Within DFT-HSE06, MnRuP in P-62m (remark: not the ground state) is found to have an enthalpy of formation of -0.7 eV/atom.
Within DFT-r2SCAN, Ga1 In4 N5 in I-4 (-1.2% biaxial strain in the (001) plane) is found to have a lattice parameter a of 7.640 Å, a lattice parameter c of 4.976 Å, a theoretical density of 6.849 g/cm³, a mean nearest-neighbour (NN) spacing of 2.051 Å, a minimum distance from N to its nearest neighbors of 1.958 Å and a maximum first-shell bond length around nitrogen of 2.163 Å.
Within MACE-MPA-0 (machine-learned potential), Cd2 S1 Se4 Zn3 in R3m is found to have a Voigt–Reuss–Hill shear modulus of 19.73 GPa, a Hill Young's modulus E_H of 52.38 GPa, a c11 of 81.21 GPa, a c12 of 36.11 GPa, a c13 of 31.13 GPa and a c33 of 96.38 GPa.
Within DFT-HSE06, Cu4 Ir1 Pt5 in P4/mmm is found to have a near-Fermi-level density of states (DOS, window half-width ≈ 0.2 eV) of 0.569 states/eV per atom.
Li2PbNb2O7 in I4/mmm was studied in SevenNet-0 (machine-learned potential) (remark: without LO-TO splitting), where its highest Γ-point phonon frequency equals 763 cm-1.
Within DFT (LDA), Ga1 Ge1 Mn16 in C2/m is found to have a near-Fermi-level density of states (DOS, window half-width ≈ 0.4 eV) of 1.249 states/eV per atom.
Ba2InO4 in I4/mmm was studied in SevenNet-l3i5 (machine-learned potential), where its enthalpy of formation equals -2.0 eV/atom.
Co4 Ge2 Ni1 in R-3m (+0.75% biaxial strain in the (0001) plane) was studied in SevenNet-l3i5 (machine-learned potential), where its strain energy equals 1.470 meV/atom and its avg. in-plane stress (+ = tension) equals 2.518 GPa.
WNb2S6 in P-6m2 was studied in r²SCAN+D3(BJ), where its cell volume per atom equals 19 Å^3/atom.
FePtNi4 in Cmmm (+1.5% biaxial strain in the (100) plane) was studied in PBEsol+DMFT, where its theoretical band-gap energy equals 0.0 eV.
As2 S2 Se1 in R-3m (-0.75% biaxial strain in the (0001) plane) was studied in rev-vdW-DF2, where its electron effective mass m* equals 0.17 mₑ.
Cd1 Mg7 S6 Se2 in P3m1 was studied in DFT-HSE06, where its theoretical band-gap energy equals 3.4 eV.
Within r²SCAN0, Ba2YInAg2S2Se4 in C2/m is found to have a theoretical band-gap energy of 2.3 eV.
Within DFT-r2SCAN, Co2 Ge3 Hf3 V1 in Amm2 is found to have a theoretical density of 11.04 g/cm³, a mean nearest-neighbour (NN) spacing of 2.533 Å, a lattice parameter a of 3.678 Å, a lattice parameter b of 11.23 Å, a lattice parameter c of 6.721 Å and a mean distance d_avg of the 12 nearest atoms from the V site of 2.804 Å.
Co1 La1 Zn3 in Pm-3m (at 15 GPa) was studied in optB88-vdW+SOC (remark: doubtful), where its max. atomic spin moment m_s equals 0.003 Bohr magnetons.
Ba1 In3 Mg1 in I-4m2 (-1.5% uniaxial strain along [100]) was studied in BEEF-vdW, where its theoretical band-gap energy equals 0.0 eV.
Within DFT-PBEsol, Ag1 La1 N1 Zr1 in Cmcm (+2% biaxial strain in the (100) plane, other dimensions held) is found to have a near-Fermi-level density of states (DOS, window half-width ≈ 0.2 eV) of 0.656 states/eV per atom, a strain energy of 11.40 meV/atom and an avg. in-plane stress (+ = tension) of 4.751 GPa.
Within DFT-r2SCAN, Cr2 N4 Ti1 V1 in Pmmm (at 4 GPa) is found to have a maximum first-shell bond length around nitrogen of 2.098 Å and a change in cell volume of -1.464 %.
Within HISS+SOC, PdNi2InSb in P3m1 (+3% biaxial strain in the (0001) plane, other dimensions held) is found to have a near-Fermi-level density of states (DOS, window half-width ≈ 0.2 eV) of 0.377 states/eV per atom, a strain energy of 29.84 meV/atom and an avg. in-plane stress (+ = tension) of 9.084 GPa.
Cs3 Se1 Ta1 Te3 in R3m was studied in DFT-HSE06, where its theoretical band-gap energy equals 2.4 eV.
Within r²SCAN+D3(BJ), Ga3 Se2 Te1 in C2/m is found to have a cell volume per atom of 27 Å^3/atom.
Within DFT (LDA), VHf2TaSi4 in Pmmm (at 12 GPa) is found to have a near-Fermi-level density of states (DOS, window half-width ≈ 0.2 eV) of 0.473 states/eV per atom.
BaCuZn2 in Cmcm was studied in MACE-MPA-0 (machine-learned potential), where its cell volume per atom equals 24 Å^3/atom.
Within MACE-MPA-0 (machine-learned potential), ScZn5 in P6/mmm is found to have a cell volume per atom of 16 Å^3/atom.